Computed values

PtSi(110)/Si(111) interface with interstitial H, 2D concentration of 1.3×10¹⁴ atoms per cm²
functional: HSE06
remark: another sort of site lies lower; a lone dopant may differ; an idealized interface; the same calculation in r2SCAN failed its lab check
electron barrier: 0.70 eV
hole barrier: 0.45 eV

P21/c Pd7Se2(100) on P63/mmc Li3P(0001)
functional: r2SCAN+rVV10 with HSE06 band edges
remark: this method failed a lab check: a barrier's change between two metals on one substrate
electron barrier: 0.68 eV
hole barrier: 0.61 eV

I-43d Y2C3(100) on Pm-3m KNiF3(100)
functional: r2SCAN+rVV10 with HSE06 band edges
remark: this method failed a lab check: a barrier's change between two metals on one substrate
electron barrier: 2.09 eV
hole barrier: 4.16 eV

Mg contact to InAlP₂(110)
functional: r2SCAN with HSE06 band edges
remark: this method failed a lab check: a barrier's change between two contacts on one III–V crystal; this method failed a lab check: a barrier's change between two nitrides or other such compounds on Si or Ge
electron barrier: 0.68 eV
hole barrier: 1.55 eV